Calculations on Ag2AuIn5Bi (space group #156) with r2SCAN yield a mean atomic volume of 24.9 Å³ per atom.